## bond scission of adsorbed SiH2Cl that gives SiH2* and Cl* on copper (111)
rev-vdW-DF2 results
remark: not checked against measurements
reaction energy (each species adsorbed separately): 0.03 eV

## surface reaction BHN(C(CH3)(NCH3))(CH3)(ads) → Me-amd(ads) + BH(ads) on Ir(111), Me-amd: N,N'-dimethylacetamidinate
RPBE//rev-vdW-DF2 results
remark: not checked against measurements
reaction energy (each species adsorbed separately): -0.38 eV

## scission of surface-bound CHCHCC into surface-bound CHCC and CH on Ru(10-15)
rev-vdW-DF2 results
remark: not checked against measurements
reaction energy (each species adsorbed separately): -0.24 eV

## amorphous SiO2 surface with an OH density of 4.1 nm⁻², reaction [C6H4N3]* + Hf(NMe2)4 → NMe2* + [C6H4N3]Hf(NMe2)3 (Hf(NMe2)4 = tetrakis(dimethylamido)hafnium) at a full inhibitor layer of benzotriazole (bound by benzotriazole + OH* → C6H4N3* + H2O; 2.1 per nm²), 1.45 nm² cell
optB88-vdW//r2SCAN+rVV10 results
remark: not checked against measurements; one patch of a glass that a learned potential made; the slab has a lower form
reaction energy (from the separated reactants to the adsorbed products): -1.97 eV
reaction energy (from the separated reactants to the separated products): -0.34 eV

## bond scission of adsorbed CH2NH that gives CH2N* and H* on molybdenum (110)
RPBE//rev-vdW-DF2 results
remark: not checked against measurements
reaction energy (each species adsorbed separately): -0.63 eV

## amorphous Al2O3 with 7.2 OH per nm², reaction O-H* + Hf(NMe2)4 → O-Hf(NMe2)3* + HNMe2 (Hf(NMe2)4 = tetrakis(dimethylamido)hafnium) at a full inhibitor layer of acetylacetone (enol) (bound by Hacac + OH* → C5H7O2* + H2O; 3.6 per nm²), less one molecule per cell,, 1.11 nm² cell
r2SCAN+rVV10 results
remark: not checked against measurements; one patch of a glass that a learned potential made; the separated products may be too high; the slab has a lower form
reaction energy (from the separated reactants to the separated products): -0.43 eV

## dissociation of adsorbed RuCl2(CO)2 into adsorbed RuCl(CO)2 and adsorbed Cl on the Ru/Si-terminated (110) surface of CsCl-type RuSi
rev-vdW-DF2 results
remark: this method puts whole depositions too far uphill
reaction energy (each species adsorbed separately): 0.21 eV

## HBr_ads + O_ads -> OH_ads + Br_ads on Mo3Si(110) (Si-terminated)
r2SCAN+rVV10//rev-vdW-DF2 results
remark: not checked against measurements
reaction energy (each species adsorbed separately): -1.11 eV

## TaNBr2* dissociation into TaBr2* and N* on the N-terminated ε-TaN(10-11) surface
r2SCAN+rVV10//rev-vdW-DF2 results
remark: this method puts whole depositions too far uphill
reaction energy (each species adsorbed separately): 1.30 eV

## clean (110) facet of W, reaction Hf(MeCp)2Me(OMe) → C14H19HfO* + H* (by C-H scission; Hf(MeCp)2Me(OMe) = methoxo(methyl)bis(methylcyclopentadienyl)hafnium) at a full inhibitor layer of ethanol (bound by EtOH → C2H5O* + ½ H2; 6.7 per nm²), less one molecule per cell,, 1.48 nm² cell
r2SCAN+rVV10 results
remark: not checked against measurements; a product has no bond to the surface, and might desorb; the reference layer relaxed to a lower form
reaction energy (from the separated reactants to the adsorbed products): 0.32 eV

## (110) surface of NiAl with 1.1 terrace Cl per nm², etch step *NiCl + *Cl → NiCl2(g) (the Ni is an adatom, and takes Cl from the terrace), 0.92 nm² cell
RPBE//r2SCAN+rVV10 results
remark: not checked against measurements; the open-shell product is less sure
reaction energy (to the separated products): 1.63 eV
desorption energy of the gaseous product (from its lowest adsorbed form found): 1.96 eV

## otherwise bare GaN (10-10) face strained +3.0% parallel to the surface, reaction H* + H* → H2(g) (recombinative desorption) at two bonded surface atoms (Ga-H and N-H), 1.40 nm² cell
ωB97M-V//r2SCAN+rVV10 results
remark: not checked against measurements
reaction energy (to the separated products): 1.96 eV
reaction energy (to the adsorbed products, before desorption): 1.80 eV
desorption energy of the gaseous product: 0.16 eV

## reaction HI* + O* → OH* + I* on Al-terminated θ-CuAl2(001)
rev-vdW-DF2 results
remark: not checked against measurements
reaction energy (each species adsorbed separately): -0.76 eV

## bare TiSi2 (C54) (001), reaction aniline → C6H6N* + H* (by C-H scission), 1.57 nm² cell
RPBE//r2SCAN+rVV10 results
remark: not checked against measurements; the slab has a lower form
reaction energy (from the separated reactants to the adsorbed products): 0.10 eV

## amorphous HfO2 surface with an OH density of 6.7 nm⁻², reaction [C4H10N]* + HfCl4 → Cl* + [C4H10N]HfCl3 at a full inhibitor layer of butylamine (bound by BuNH2 + OH* → C4H10N* + H2O; 4.2 per nm²), less one molecule per cell,, 1.19 nm² cell
ωB97M-V//r2SCAN+rVV10 results
remark: not checked against measurements; in the adsorbed product the ligand only bridges to the surface; one patch of a glass that a learned potential made
reaction energy (from the separated reactants to the adsorbed products): -1.65 eV

## the reaction C2H6* → C2H5* + H* on Al/Rh-terminated RhAl(110)
optB88-vdW//rev-vdW-DF2 results
remark: not checked against measurements
reaction energy (each species adsorbed separately): 0.40 eV

## Cu2O(100) slab with 5.6 bridge-bonded OH per nm² (native Cu oxide model), reaction [C5H7O2]* + MoCl5 → Cl* + [C5H7O2]MoCl4* at a full inhibitor layer of acetylacetone (enol) (bound by Hacac + OH* → C5H7O2* + H2O; 2.8 per nm²), less one molecule per cell,, 1.43 nm² cell
HSE06-D3(BJ)//r2SCAN+rVV10 results
remark: not checked against measurements; its electronic state is in doubt; other bonds change too
reaction energy (from the separated reactants to the adsorbed products): -0.72 eV

## amorphous Si3N4 with 4.3 NH2 and 4.3 NH per nm², reaction NH2* + ethanedithiol → C2H5S2* + NH3 (ethanedithiol = 1,2-ethanedithiol), 1.16 nm² cell
ωB97M-V//r2SCAN+rVV10 results
remark: not checked against measurements; its edge-sharing tetrahedra may be unusually reactive; one patch of a glass that a learned potential made; the slab has a lower form
reaction energy (from the separated reactants to the separated products): -0.20 eV

## reaction Ti(CH3)CpCl2* → TiCpCl2* + CH3* on Al-terminated Al3Ti(110)
optB88-vdW//rev-vdW-DF2 results
remark: this method puts whole depositions too far uphill
reaction energy (each species adsorbed separately): -0.66 eV

## otherwise hydrogen-covered germanium (110) surface, reaction SiH2Cl* + H* → SiH2* + HCl(g) (elimination from an adsorbed fragment; the group's Cl leaves with the other site's H) at two bonded surface atoms (Ge-SiH2Cl and Ge-H), 1.36 nm² cell
RPBE//r2SCAN+rVV10 results
remark: not checked against measurements
reaction energy (to the separated products, at the best site found): 1.96 eV

## clean Si(001)-2x1, reaction PH3(g) → PH2* + H* (dissociative adsorption; PH2 goes to the Si atom and H to the Ge atom) at neighbouring atoms of two dimers in one row (bare Si and bare Ge), 2.36 nm² cell
r2SCAN+rVV10 results
remark: not checked against measurements; a state with two lone dangling bonds may have a lower, spin-polarized form
reaction energy (from the separated reactants to the product): -1.81 eV

## surface reaction cyclo[CH(SiI3)CHCHCHCH]* → cyclo[CH(SiI2)CHCHCHCH]* + I* on a δ-Ni2Si(100) surface terminated by Ni (axes chosen so that b < a < c)
optB88-vdW//rev-vdW-DF2 results
remark: not checked against measurements
reaction energy (each species adsorbed separately): -2.14 eV

## TiN(111), with a full layer of F in the places of the next N, reaction F* + aniline → NHPh* + HF, 0.93 nm² cell
optB88-vdW//r2SCAN+rVV10 results
remark: not checked against measurements
reaction energy (from the separated reactants to the adsorbed products): 0.88 eV
reaction energy (from the separated reactants to the separated products): 1.13 eV
desorption energy of the gaseous product: 0.25 eV

## amorphous TiO2 surface with an OH density of 4.1 nm⁻², reaction O-H* + HfCl4 → O-HfCl3* + HCl at a full inhibitor layer of 3-hexyne (bound by hexyne + H* → C6H11*; 2.7 per nm²), less one molecule per cell,, 1.46 nm² cell
rev-vdW-DF2//r2SCAN+rVV10 results
remark: not checked against measurements; one patch of a glass that a learned potential made
reaction energy (from the separated reactants to the adsorbed products): -1.09 eV

## Rh(111) with 1.0 Br per nm² on its terrace, etch step *RhBr2 + *Br → RhBr3(g) (the Rh is an adatom, and takes Br from the terrace), 0.99 nm² cell
rev-vdW-DF2//r2SCAN+rVV10 results
remark: not checked against measurements; its electronic state is in doubt; r2SCAN+rVV10's magnetism here may be an artefact; the open-shell product is less sure
reaction energy (to the separated products): 5.64 eV
desorption energy of the gaseous product (from its lowest adsorbed form found): 5.40 eV

## amorphous Ta2O5 (4.7 OH per nm²) with Ru(EtCp)2 chemisorbed at a surface O-H site as O-Ru(EtCp)* after loss of one ethylcyclopentadiene molecule, reaction Ru(EtCp)* + H2 → RuH* + EtCpH, 1.27 nm² cell
r2SCAN+rVV10 results
remark: not checked against measurements; one patch of a glass that a learned potential made; other bonds change too; the slab has a lower form
reaction energy (from the separated reactants to the adsorbed products): 0.19 eV

## reaction cyclo[CH2CH2CH2CH2CH2CH]* → cyclo[CH2CH2CH2CH2CHCH]* + H* on Si-terminated hexagonal MoSi2(10-11)
optB88-vdW//rev-vdW-DF2 results
remark: not checked against measurements
reaction energy (each species adsorbed separately): -0.08 eV

## otherwise hydrogen-covered silicon (110) surface, reaction AlCl3(g) → AlCl2* + Cl* (dissociative adsorption) at two bonded surface atoms (bare Si and bare Si), 1.25 nm² cell
HSE06-D3(BJ)//r2SCAN+rVV10 results
remark: not checked against measurements
reaction energy (from the separated reactants to the product): -2.32 eV

## reaction Pt(CH2)(CH3)(cod)* → Pt(CH3)(cod)* + CH2* on Si-terminated PtSi(011) (axes b < a < c), cod: 1,5-cyclooctadiene
RPBE//rev-vdW-DF2 results
remark: this method puts whole depositions too far uphill
reaction energy (each species adsorbed separately): 0.02 eV

## the reaction CHNH* → CNH* + H* on Al/Sc-terminated Al3Sc(111)
r2SCAN+rVV10//rev-vdW-DF2 results
remark: not checked against measurements
reaction energy (each species adsorbed separately): 0.54 eV

## bond scission of adsorbed Al(C2H5)3Cl that gives Al(C2H5)2Cl* and C2H5* on the Al-terminated (110) surface of Al3Ta
rev-vdW-DF2 results
remark: this method puts whole depositions too far uphill
reaction energy (each species adsorbed separately): -0.63 eV

## the reaction SiHCl* → SiH* + Cl* on Si-terminated NbSi2(10-12)
RPBE//rev-vdW-DF2 results
remark: not checked against measurements
reaction energy (each species adsorbed separately): -0.33 eV